First-principles data

Formula & Case & Theory & Remark & Result \\
\hline
non-crystalline In-Zn oxide of metal composition In:Zn = 1:1 & In atom (bonded to 6 O; 3.90 Å from the defect) at interstitial H (charge -1; as H on metal; nearest metals In at 1.8 Å, Zn at 2.3 Å, Zn at 2.7 Å, Zn at 2.9 Å and Zn at 3.0 Å) & DFT (r2SCAN) & such values missed their lab check, which had only other elements; a learned potential made the glass; usually not the lowest form at this charge; includes a lasting rearrangement of the glass & ¹¹⁵In nuclear quadrupole coupling constant (C_Q) -354 MHz; asymmetry parameter η of the electric field gradient tensor 0.67 \\
amorphous In-Ga-Zn oxide (In:Ga:Zn = 10:1:1) & In atom (bonded to 5 O; 3.29 Å from the defect) at an O vacancy holding two H (charge +2; as one H on metal and a hydroxyl; the missing O was bonded to 3 In and 1 Zn; nearest metals In at 1.9 Å, In at 2.3 Å, Zn at 2.6 Å, In at 2.8 Å and In at 3.4 Å) & LAK on r2SCAN geometries & such values missed their lab check, which had only other elements; a learned potential made the glass & ¹¹⁵In nuclear quadrupole coupling constant (C_Q) 334 MHz \\
amorphous InGaZnO_x (In/Ga/Zn molar ratio 4/1/1) & In atom (bonded to 6 O at 2.06 to 2.54 Å), quenched structure 1, no defects & LAK on r2SCAN geometries & such values missed their lab check, which had only other elements; a learned potential made the glass & ¹¹⁵In nuclear quadrupole coupling constant (C_Q) -205 MHz \\
amorphous In2O3 & In atom (bonded to 5 O; 3.90 Å from the defect) at interstitial H (charge -1; as H on metal; nearest metals In at 1.9 Å, In at 2.0 Å, In at 2.9 Å, In at 3.1 Å and In at 3.1 Å) & HSE06 on r2SCAN geometries & such values missed their lab check, which had only other elements; a learned potential made the glass; usually not the lowest form at this charge; the sign means little, as η is near 1 & ¹¹⁵In nuclear quadrupole coupling constant (C_Q) -129 MHz \\
a-InGaZnO4 (low density, 5.24 g/cc) & In atom (neighbours O at 2.00, 2.03, 2.15 and 2.20 Å; nearest metal Zn at 3.11 Å; 2.33 Å from the defect) at an O vacancy (charge +2; the missing O was bonded to 1 In, 1 Ga and 1 Zn; nearest metals In at 2.3 Å, Zn at 2.4 Å, Ga at 2.8 Å, In at 3.1 Å and Ga at 3.4 Å) & HSE06 on r2SCAN geometries & such values missed their lab check, which had only other elements; a learned potential made the glass & ¹¹⁵In nuclear quadrupole coupling constant (C_Q) 703 MHz; asymmetry parameter η of the electric field gradient tensor 0.56 \\
amorphous InGaZnO_x (In/Ga/Zn molar ratio 3/1/1) & In atom (with a share of the trapped electrons; neighbours O at 2.08, 2.11 and 2.14 Å; nearest metal In at 2.76 Å; 1.56 Å from the defect) at an O vacancy holding one H (charge -1; as H on metal; the missing O was bonded to 2 In and 1 Zn; nearest metals In at 1.6 Å, In at 2.1 Å, In at 2.2 Å, Zn at 2.6 Å and Zn at 3.1 Å) & LAK on r2SCAN geometries & such values missed their lab check, which had only other elements; a learned potential made the glass; it may ionize in a larger cell; metals trap two of the electrons, and in HSE06 such forms are almost never as stable as charge +1 & ¹¹⁵In nuclear quadrupole coupling constant (C_Q) 285 MHz; asymmetry parameter η of the electric field gradient tensor 0.79 \\
non-crystalline In-Ga oxide of metal composition In:Ga = 3:1 & In atom (bonded to 6 O; 3.85 Å from the defect) at an O vacancy holding two H (charge +2; as one H on metal and a hydroxyl; the missing O was bonded to 2 In and 2 Ga; nearest metals Ga at 2.0 Å, In at 2.2 Å, Ga at 2.2 Å, In at 2.7 Å and Ga at 3.4 Å) & HSE06 on r2SCAN geometries & such values missed their lab check, which had only other elements; a learned potential made the glass & ¹¹⁵In nuclear quadrupole coupling constant (C_Q) -220 MHz \\
amorphous In-Ga-Zn oxide (In:Ga:Zn = 5:1:3) & In atom (bonded to 6 O; 3.68 Å from the defect) at an O vacancy holding one H (charge +1; as H on metal; the missing O was bonded to 1 Ga and 2 Zn; nearest metals Ga at 1.8 Å, Zn at 2.0 Å, Zn at 2.3 Å, Zn at 2.9 Å and Zn at 3.2 Å) & HSE06 on r2SCAN geometries & such values missed their lab check, which had only other elements; a learned potential made the glass & ¹¹⁵In nuclear quadrupole coupling constant (C_Q) 290 MHz \\
amorphous In-Zn oxide (In:Zn = 1:2) & In atom (bonded to 6 O; 3.59 Å from the defect) at interstitial H (charge -1; as a hydroxyl; nearest metals In at 2.6 Å, Zn at 2.7 Å, In at 2.8 Å, Zn at 2.8 Å and Zn at 2.9 Å) & HSE06 on r2SCAN geometries & such values missed their lab check, which had only other elements; a learned potential made the glass; metals trap two of the electrons, and in HSE06 such forms are almost never as stable as charge +1; includes a lasting rearrangement of the glass & ¹¹⁵In nuclear quadrupole coupling constant (C_Q) 300 MHz \\
amorphous InGaZnO_x (In/Ga/Zn molar ratio 4/2/3) & In atom (bonded to 5 O and 1 H; to 6 O without the defect; 2.09 Å from the defect) at an O vacancy holding two H (charge +2; as one H on metal and a hydroxyl; the missing O was bonded to 3 In and 1 Zn; nearest metals In at 2.0 Å, Zn at 2.1 Å, In at 2.3 Å, In at 2.7 Å and Ga at 3.1 Å) & LAK on r2SCAN geometries & such values missed their lab check, which had only other elements; a learned potential made the glass; the sign means little, as η is near 1 & ¹¹⁵In nuclear quadrupole coupling constant (C_Q) -105 MHz \\
non-crystalline In-Ga oxide of metal composition In:Ga = 1:1 & In atom (bonded to 6 O; to 7 O without the defect; 2.24 Å from the defect) at an O vacancy (charge +2; the missing O was bonded to 4 In; nearest metals In at 2.1 Å, In at 2.2 Å, In at 2.5 Å, In at 2.7 Å and Ga at 3.7 Å) & HSE06 on r2SCAN geometries & such values missed their lab check, which had only other elements; a learned potential made the glass & ¹¹⁵In nuclear quadrupole coupling constant (C_Q) -84 MHz \\
amorphous In-Ga-Zn oxide (In:Ga:Zn = 2:1:1) & In atom (bonded to 5 O at 2.05 to 2.38 Å), defect-free, quenched sample 2 & r2SCAN with semicore states & such values missed their lab check, which had only other elements; a learned potential made the glass & ¹¹⁵In nuclear quadrupole coupling constant (C_Q) 155 MHz \\